crystal & space group & system & theory & computed Eg^dir [eV] \\
\hline
ordered In₀.₅Al₁.₅O₃ & R3 & +1.5% biaxial strain in the (10-10) plane, other dimensions held & PBE0@PBE & 5.745 \\